Calculated properties

| formula | symmetry | functional | width of hyperbolic range [eV] | mean interband ε2 from 800 to 2500 nm |
|---|---|---|---|---|
| RuHf₆As₂ | P-62m | r2SCAN meta-GGA | 0.00 | 36 |
| Mg8Pd2Ga | Cm | r2SCAN meta-GGA | 0.00 | 52 |
| La5Ru2Pt | I4/mcm | r2SCAN meta-GGA | 0.00 | 52 |
| Pt₂BaGeSb | P2₁/m | r2SCAN meta-GGA | 0.00 | 31 |
| Mg₆BaGe₂ | P4/mmm | r2SCAN meta-GGA | 0.00 | 30 |
| Sn₂BiS₄ | R-3m | r²SCAN+rVV10 | 0.00 | 5.4 |
| InRh₄Ca₂Sb₃ | P-4m2 | r2SCAN meta-GGA | 0.00 | 37 |
| In₂Pd₃Sb | Cmcm | r2SCAN meta-GGA | 0.00 | 41 |
| Pt8Ga2Si | C2/m | r2SCAN meta-GGA | 0.00 | 49 |
| Ta₂CrSr₃O₉ | P-3m1 | r²SCAN+U | 0.00 | 0.89 |
| ZnCu₅Sc₆ | Cmmm | r2SCAN meta-GGA | 0.00 | 22 |
| Sc5Pd4Sn | P4/mmm | r2SCAN meta-GGA | 0.00 | 28 |
| Ag5In2Ga4 | C2/m | r2SCAN meta-GGA | 0.00 | 69 |
| AuWNb₂ | Cmmm | r2SCAN meta-GGA | 0.00 | 42 |
| InRh₃Mg₂ | Cmmm | r2SCAN meta-GGA | 0.00 | 20 |
| Au3SnBi3 | R-3 | r²SCAN+rVV10 | 0.00 | 61 |